First-principles data

PET-OMAD-S+D3(BJ) (machine-learned potential) predicts that zincblende InAs (-1.6% biaxial strain in the (001) plane) has a lowest ω_opt(Γ) (< 0 if imaginary) of 221.1 1/cm. PET-OMat-S (machine-learned potential) predicts that Li2CdSrH6 (P4/mmm, No. 123) has a lowest ω_opt(Γ) (< 0 if imaginary) of -173.5 1/cm. SevenNet-0 (machine-learned potential) gives Ga6P3AsSb2 (Pm, No. 6) a lowest ω_opt(Γ) (< 0 if imaginary) of 41.03 1/cm. MACE-MPA-0 (machine-learned potential) predicts that Li2PbSb2O7 (I4/mmm, No. 139) has a lowest ω_opt(Γ) (< 0 if imaginary) of 17.34 1/cm.